Calculated properties

r2SCAN meta-GGA predicts that manganese on the nickel site (site 3 of 3) in hexagonal Ni7 W1 (space group P-6m2) (substituted fraction x = 1/21) (remark: doubtful: the cells may be in different spin or electronic states, so their differences needn't come from the stated change) has a N(E) within ~0.4 eV of E_F of 1.076 states/eV per atom and a cell spin magnetic moment of 6.457 μB.

r2SCAN+D3(BJ) predicts that arsenic on the selenium site (site 1 of 3) in triclinic Ga8 S5 Se3 (space group P1) (substituted fraction x = 1/6) has a theoretical largest gap near E_F of 1.383 eV and a theoretical HOMO-LUMO energy gap ΔE_HL of 0.000 eV.

r2SCAN meta-GGA predicts that a neutral P vacancy (site 3 of 3) in Ga8NP7 (space group R3) (32-atom cell) has a theoretical largest gap near E_F of 0.293 eV and a theoretical HOMO-LUMO energy gap ΔE_HL of 0.000 eV.

DFT-LDA predicts that tetragonal Ir1 Ni3 (space group P4/mmm) has a total magnetic moment per atom of 0.27 Bohr magnetons per atom.